| Crystal | System | Functional | Remark | Result |
|---|---|---|---|---|
| cyclo[CCH2CH2CHCHCH2CH2CH]* → cyclo[CCH2CHCHCHCH2CH2CH]* + H* on Al/Cu-terminated θ-CuAl2(101) | - | RPBE//rev-vdW-DF2 | - | activation barrier from the adsorbed reactant 1.37 eV |
| the reaction Rh(CF3C(O)CC(CF3)O)(CO)2* → Rh(CO)2* + CF3C(O)CC(CF3)O* on Rh(211) | - | r²SCAN+rVV10//rev-vdW-DF2 | the same calculation in rev-vdW-DF2 missed its lab check; the barrier may be too low, as DFT didn't follow the whole path; the slab's lower magnetic state isn't used | activation barrier from the adsorbed reactant 0.71 eV |
| reaction Ru(dmpd)2* → Ru(CH3C(CH)CHC(CH2)CH3)(dmpd)* + H* on Ru(0001) precovered with 10.1 H per nm² | 1.59 nm² cell, dmpd: 2,4-dimethylpentadienyl | RPBE//rev-vdW-DF2 | the search may have missed a lower arrangement of the layer; the reactant is unbound in this method, so this means little | activation barrier from the adsorbed reactant 0.47 eV |
| the reaction SiH3Cl* → SiH3* + Cl* on Si-terminated tetragonal MoSi2(112) precovered with 4.0 N(CH3)2 per nm² | 1.24 nm² cell | optB88-vdW//rev-vdW-DF2 | the same calculation in rev-vdW-DF2 missed its lab check on clean surfaces' barriers; the barrier may be too low, as DFT didn't follow the whole path | activation barrier from the adsorbed reactant 1.45 eV; energy of the transition state relative to the gas-phase reactant 1.03 eV |
| reaction NiO(tmeda)* → NiO* + tmeda* on Ni(111) | tmeda: tetramethylethylenediamine | optB88-vdW//rev-vdW-DF2 | the same calculation in rev-vdW-DF2 missed its lab check; the saddle has no imaginary mode on a rigid slab; DFT didn't follow the whole path | activation barrier from the adsorbed reactant 1.59 eV |
| Co(CH2CHCH2)(CO)3(ads) → Co(CO)3(ads) + CH2CHCH2(ads) on mixed-terminated (Co/Si) CoSi2(110) | - | RPBE//rev-vdW-DF2 | an adsorbed state has a lower form, perhaps behind a barrier; the path may rise further; only an estimate, as no saddle converged; further bonds break past the saddle; the reactant is unbound in this method, so this means little | activation barrier from the adsorbed reactant 0.00 eV |
| reaction cyclo[C(CH3)(NCH3)N(CH3)SiH]* → SiHC(CH3)(NCH3)2* on Ni/Si-terminated NiSi(010) (axes b < a < c) | - | RPBE//rev-vdW-DF2 | - | activation barrier from the adsorbed reactant 0.32 eV |
| the reaction CHCHCCHO* → CHCHCCH* + O* on Ir(100) | - | optB88-vdW//rev-vdW-DF2 | the same calculation in rev-vdW-DF2 missed its lab check; the barrier may be too low, as DFT didn't follow the whole path | activation barrier from the adsorbed reactant 1.09 eV |